At the BEEF-vdW on rev-vdW-DF2 geometries level, an ordered monolayer of the carboxylic acid C19H38O2 (R-COOH → RCOO* + H*, R = octadecyl, H* on a surface anion) on clean β-Ga2O3 (010) surface (molecular coverage 1.46 nm⁻², 1 per periodic cell) (remark: this kind of calculation missed its lab check; such changes were mostly too negative) shows a change in work function on coating (the step in the vacuum level, with no band bending) of -1.26 eV.
At the BEEF-vdW on rev-vdW-DF2 geometries level, an ordered monolayer of C6H6O (R-OH → RO* + H*, R = phenyl, H* on a surface anion) on clean hexagonal La2O3(0001) (molecular coverage 2.99 nm⁻², 2 per periodic cell) (remark: this kind of calculation missed its lab check; such changes were mostly too negative; includes a rearrangement of the surface) shows a change in work function on coating (the step in the vacuum level, with no band bending) of -0.42 eV.
At the r²SCAN+rVV10 on rev-vdW-DF2 geometries level, an ordered monolayer of the carboxylic acid C12H22O2 (R-COOH → RCOO* + ½ H2, R = undec-10-enyl) on clean platinum (111) surface (molecular coverage 5 nm⁻², 1 per periodic cell) (remark: this kind of calculation missed its lab check; such changes were mostly too negative) shows a change in work function on coating of -1.78 eV.
At the BEEF-vdW on rev-vdW-DF2 geometries level, an ordered monolayer of the amine C10H6F17N (R-NH2 → RNH2*, R = 1H,1H,2H,2H-perfluorodecyl) on pristine (-111) facet of monoclinic-phase ZrO2 (molecular coverage 2.25 nm⁻², 1 per periodic cell) (remark: this kind of calculation missed its lab check; such changes were mostly too negative) shows a change in work function on coating (the step in the vacuum level, with no band bending) of -0.60 eV.